formula  system  functional  remark  result
gaseous PH2(SH)  name: (sulfanyl)phosphine  CCSD(T)//ωB97X-D3(BJ)  not checked against measurements  vertical ionization energy 9.94 eV; adiabatic ionization energy 9.10 eV; EA (adiabatic) 0.04 eV; vertical detachment energy of the anion 1.35 eV
gaseous PHCl  name: chlorohydridophosphorus  B2GP-PLYP-D3(BJ)//ωB97X-D3(BJ)  not checked against measurements  vertical ionization energy 9.18 eV; adiabatic ionization energy 9.07 eV; electron affinity (vertical) 1.19 eV; EA (adiabatic) 1.36 eV; vertical detachment energy of the anion 1.46 eV
gaseous Zn(NHtBu)  name: (tert-butylamido)zinc  ωB97M-V//ωB97X-D3(BJ)  not checked against measurements  vertical ionization energy 7.59 eV; electron affinity (vertical) 1.12 eV; EA (adiabatic) 1.30 eV; vertical detachment energy of the anion 1.55 eV
gaseous Mn(MeCp)  name: (methylcyclopentadienyl)manganese  B2GP-PLYP-D3(BJ)//ωB97X-D3(BJ)  -  vertical ionization energy 6.81 eV
gaseous InOCl  name: chlorooxoindium  CCSD(T)//ωB97X-D3(BJ)  not checked against measurements  vertical ionization energy 9.86 eV; adiabatic ionization energy 9.62 eV; electron affinity (vertical) 1.00 eV; EA (adiabatic) 2.01 eV; vertical detachment energy of the anion 3.27 eV
gaseous ZrF2(NH2)  name: amidodifluorozirconium  PBE0-D3(BJ)//ωB97X-D3(BJ)  not checked against measurements  vertical ionization energy 7.27 eV; adiabatic ionization energy 7.07 eV; electron affinity (vertical) 0.48 eV; EA (adiabatic) 0.51 eV; vertical detachment energy of the anion 0.54 eV
gaseous CHBr2  name: dibromomethyl radical  B2GP-PLYP-D3(BJ)//ωB97X-D3(BJ)  not checked against measurements  vertical ionization energy 8.25 eV; electron affinity (vertical) 0.55 eV; EA (adiabatic) 1.62 eV; vertical detachment energy of the anion 2.64 eV
gaseous InCl2(PH3)  name: dichloro(phosphine)indium  PBE0-D3(BJ)//ωB97X-D3(BJ)  not checked against measurements  vertical ionization energy 8.07 eV; adiabatic ionization energy 6.99 eV; electron affinity (vertical) 2.02 eV; EA (adiabatic) 2.90 eV; vertical detachment energy of the anion 3.54 eV
gaseous IrMe(CO)2  name: dicarbonyl(methyl)iridium  ωB97M-V//ωB97X-D3(BJ)  not checked against measurements  vertical ionization energy 8.61 eV; adiabatic ionization energy 7.89 eV; electron affinity (vertical) 1.25 eV; EA (adiabatic) 1.57 eV; vertical detachment energy of the anion 1.93 eV
gaseous HfCl2(NH2)2  name: diamidodichlorohafnium  PBE0-D3(BJ)//ωB97X-D3(BJ)  not checked against measurements  vertical ionization energy 9.68 eV; adiabatic ionization energy 8.96 eV; EA (adiabatic) 0.16 eV; vertical detachment energy of the anion 1.74 eV
gaseous TaMeCl2  name: dichloro(methyl)tantalum  B2GP-PLYP-D3(BJ)//ωB97X-D3(BJ)  not checked against measurements; a ground state's spin is unsure  vertical ionization energy 7.39 eV; adiabatic ionization energy 7.06 eV; electron affinity (vertical) 1.03 eV; EA (adiabatic) 1.12 eV; vertical detachment energy of the anion 1.32 eV
gaseous ICl  name: iodine monochloride  r2SCAN-D4//ωB97X-D3(BJ)  not checked against measurements  vertical ionization energy 9.85 eV; adiabatic ionization energy 9.85 eV; electron affinity (vertical) 1.42 eV; EA (adiabatic) 2.67 eV; vertical detachment energy of the anion 3.54 eV
gaseous PI2  name: phosphorus diiodide  r2SCAN-D4//ωB97X-D3(BJ)  not checked against measurements  vertical ionization energy 8.11 eV; adiabatic ionization energy 8.12 eV; electron affinity (vertical) 1.70 eV; EA (adiabatic) 1.88 eV; vertical detachment energy of the anion 1.88 eV
gaseous Ir(EtCp)(C2H4)  name: (ethylcyclopentadienyl)(ethylene)iridium  PBE0-D3(BJ)//ωB97X-D3(BJ)  not checked against measurements  vertical ionization energy 6.93 eV; adiabatic ionization energy 6.62 eV; electron affinity (vertical) 0.52 eV; EA (adiabatic) 0.80 eV; vertical detachment energy of the anion 1.10 eV
gaseous RuCp(dmpd)  name: (cyclopentadienyl)(2,4-dimethylpentadienyl)ruthenium  PBE0-D3(BJ)//ωB97X-D3(BJ)  not checked against measurements  vertical ionization energy 6.99 eV; adiabatic ionization energy 6.58 eV
gaseous InMe(vinyl)  name: methyl(vinyl)indium  ωB97M-V//ωB97X-D3(BJ)  not checked against measurements  vertical ionization energy 6.95 eV; adiabatic ionization energy 5.89 eV; electron affinity (vertical) 0.91 eV; EA (adiabatic) 1.40 eV; vertical detachment energy of the anion 1.68 eV
gaseous Pb(OH)  name: hydroxolead  B2GP-PLYP-D3(BJ)//ωB97X-D3(BJ)  not checked against measurements  vertical ionization energy 7.04 eV; adiabatic ionization energy 6.95 eV; electron affinity (vertical) 0.60 eV; EA (adiabatic) 0.73 eV; vertical detachment energy of the anion 0.77 eV
gaseous MoH(CO)5  name: pentacarbonylhydridomolybdenum  ωB97M-V//ωB97X-D3(BJ)  not checked against measurements; spin-contaminated  vertical ionization energy 8.11 eV
gaseous BiI2  name: bismuth diiodide  CCSD(T)//ωB97X-D3(BJ)  not checked against measurements  vertical ionization energy 7.57 eV; adiabatic ionization energy 7.68 eV; EA (adiabatic) 2.59 eV
gaseous LaCl3(NH3)  name: amminetrichlorolanthanum  CCSD(T)//ωB97X-D3(BJ)  not checked against measurements  vertical ionization energy 10.87 eV; adiabatic ionization energy 9.86 eV; electron affinity (vertical) 0.39 eV; EA (adiabatic) 0.77 eV; vertical detachment energy of the anion 1.27 eV
gaseous CF2Br  name: bromodifluoromethyl radical  PBE0-D3(BJ)//ωB97X-D3(BJ)  not checked against measurements  vertical ionization energy 9.80 eV; electron affinity (vertical) 0.65 eV; EA (adiabatic) 2.05 eV; vertical detachment energy of the anion 3.57 eV
gaseous HfEtCl  name: chloro(ethyl)hafnium  PBE0-D3(BJ)//ωB97X-D3(BJ)  not checked against measurements; the spin-orbit correction may lower a closed shell slightly too much  vertical ionization energy 6.97 eV; first adiabatic ionization energy (cation relaxes to a rearranged structure) 6.39 eV; electron affinity (vertical) 0.77 eV; EA (adiabatic) 0.85 eV
gaseous GeF4(NH3)  name: amminetetrafluorogermanium  PBE0-D3(BJ)//ωB97X-D3(BJ)  not checked against measurements  vertical ionization energy 12.88 eV; adiabatic IP (cation fragments into a weakly bound complex) 10.32 eV; AEA to a weakly bound anionic complex of fragments 1.04 eV; vertical electron detachment energy of the weakly bound anionic fragment complex 3.97 eV
gaseous SnMeI  name: iodo(methyl)tin  CCSD(T)//ωB97X-D3(BJ)  not checked against measurements  vertical ionization energy 8.48 eV; adiabatic ionization energy 8.30 eV; EA (adiabatic) 1.40 eV